## rhombohedral Al2 B3 N5 [R3m, #160]
r²SCAN results
lowest zone-center optical phonon frequency (negative if imaginary): 151.2 1/cm
average lattice thermal conductivity at 300 K: 71.77 W m-1 K-1
κ_lat ⊥ c at 300 K: 86.65 W m-1 K-1
average lattice thermal conductivity of the isotopically pure crystal at 300 K: 74.37 W m-1 K-1

## trigonal As5 In6 N1 [P31m, #157]
GGA-PBEsol results
volume: 25.5 A^3/atom

## cubic Co4 N1 [Pm-3m, #221], (111) plane strained biaxially by +1.5%
AM05 results
magnetization M: 1.24 μB/atom

## tetragonal In2 S2 Se1 [I4_1md, #109]
GGA-PBEsol results
static dielectric constant ε_0: 8.1

## orthorhombic Al1 In3 P3 Sb1 [Pmm2, #25]
GGA-PBEsol results
formation enthalpy: -0.20 eV atom⁻¹

## orthorhombic As1 Bi1 Sb2 Y4 [Cmmm, #65]
GGA-PBEsol results
volume: 27.7 A^3/atom

## Sc2InN3 [P2/m]
LDA results
calculated minimum direct energy gap: 0.703 eV

## K2TiCl2I4 [C2/m]
HSE results
calculated energy band gap: 1.81 eV